DFT results

monoclinic Mn6AuAs7O24 (P2_1/m, No. 11), neutral O vacancy (V_O) | r2SCAN+U | vacancy-induced Δμ_tot 0.00 μB
monoclinic Mg2C3 (C2/m, No. 12), interstitial Fe (Fe_i) | r²SCAN | binding energy of a single interstitial Fe atom -3.80 eV | partial atomic volume of a single added Fe atom 20.5 Å3 | ΔM_tot of the cell on adding one Fe atom 0.00 μB
trigonal MgBe2P2 (P-3m1, No. 164) | r2SCAN+rVV10 | bulk modulus B0 95 GPa
rhombohedral InSn6Se8 (R-3, No. 148) | r2SCAN+rVV10 | volumetric mass density 5.57 g/cm^3 | energy above the convex hull of competing phases 122 meV per atom | cohesive energy of the solid 3.39 eV per atom | D(EF) 0.38 per eV per atom
cubic Hf6Pd7Ga16 (Fm-3m, No. 225) | r²SCAN | magnetization M 0.00 μ_B/atom
monoclinic Cd4SiSe6 (Cc, No. 9) | r2SCAN+rVV10 | magnetization M 0.00 μ_B/atom
orthorhombic AgZnInTe3 (C222_1, No. 20) | HSE06 | computed lowest direct bandgap 1.21 eV | computed Eg (with SOC) 0.96 eV
rhombohedral Ti6GaC (R-3, No. 148), dilute-limit Rh incorporation | r²SCAN | solution energy of Rh -1.12 eV | solution enthalpy ΔH_sol of Rh at the solid solubility limit 0.88 eV | V(cell with one Rh solute) − V(pristine cell) -1.0 Å3
Y2Se2S (Immm) | r2SCAN+rVV10 | volumetric mass density 4.45 g/cm^3 | energy above the convex hull of competing phases 37 meV per atom | cohesive energy of the solid 5.67 eV per atom
orthorhombic La3Ni3Cu (Cmcm, No. 63) | r²SCAN | G-modulus 12 GPa | tensile modulus 34 GPa
mullite-type Bi2Al4O9 | G0W0 with spin-orbit coupling | computed bandgap 4.69 eV
cubic Mg2Ge3O8 (P4_332, No. 212) | HSE06 | computed bandgap 5.32 eV